First-principles data

r²SCAN-D4//ωB97X-D3(BJ) gives the gas-phase protolysis Ta(OH)2F3 + H2O → Ta(OH)3F2 + HF (remark: the same calculation in ωB97M-V missed its lab check on transition metals' reaction enthalpies) an enthalpy change of the reaction at 298 K of 41.6 kJ mol⁻¹.
transition-state theory on rev-vdW-DF2//r²SCAN+rVV10 predicts that the reaction Ti(NMe2)4 → Ti(NMe2)3* + NMe2* (dissociative adsorption) on Nb(110) surface, no adsorbates or surface termination groups (1.23 nm² cell) (remark: r2SCAN+rVV10 missed its lab check on barriers; its electronic state is in doubt) has a log₁₀ of the first-order rate constant for reaction from the adsorbed state, in s⁻¹, at 100 °C of 6.2, a log₁₀ of the first-order rate constant for reaction from the adsorbed state, in s⁻¹, at 200 °C of 7.6, a log₁₀ of the first-order rate constant for reaction from the adsorbed state, in s⁻¹, at 300 °C of 8.4 and a log₁₀ of the first-order rate constant for reaction from the adsorbed state, in s⁻¹, at 400 °C of 9.0.
rev-vdW-DF2 predicts that an ordered monolayer of the carboxylic acid C13H26O2 (R-COOH → RCOO* + H*, R = dodecyl, H* on a surface anion) on bare (10-10) surface of GaN (2.43 molecules per nm², 2 per cell) has a no. of gauche bonds in tails of 0 per cell, an average number of bonds to the surface of 2 per molecule and an avg. bond length, adsorbate O to substrate Ga of 1.99 angstrom.
rev-vdW-DF2 gives the reaction SiHN(C(CH3)(NCH3))(CH3)* → SiN(C(CH3)(NCH3))(CH3)* + H* on Co/Si-terminated CoSi2(110) (remark: this method missed its lab check) a transition-state energy relative to the adsorbed reactant of 0.78 eV.